When Zr2HfCa3N6(100) [C2/m] (d_slab = 7.0 Å) is calculated with r2SCAN+rVV10, the electron affinity χ is 2.24 eV.